Crystal & Space group & System & Method & Near-Fermi-level density of states (DOS, window half-width ≈ 0.2 eV) [states/eV per atom] \\
\hline
TaMo4 & Fmmm & - & LDA & 0.551 \\
Hf2CSi & Pmn21 & (100) surface, 9.6 Å film & GGA-PBEsol & 0.395 \\